monoclinic hafnium oxide (#14), W_Hf defect, net spin 2 μB at charge -2 and 1 μB at charge -3, in a metastable form at charge -3; HISS (remark: one charge is never the lowest (negative U); the same atoms are lower as another defect; from an extrapolated curve; such values missed their lab check); E_rel (q = -3, from the q = -2 geometry): 1.02 eV; S (q = -3, from the q = -2 geometry): 37